First-principles data

Cu$_{4}$Fe$_{3}$Ga (No. 123) / HISS (remark: doubtful: the cell isn't fully relaxed) / average volume per atom: 13 Å3/atom
Ba$_{2}$H$_{2}$S (No. 139) / vdW-DF3-opt2 / average volume per atom: 22 Å3/atom